DFT results

compound & symmetry & system & method & cell volume per atom [Å^3/atom] \\
\hline
Ca2ScVO6 & I4/m & +2% biaxial strain in the (001) plane & DFT-PBE & 12.0 \\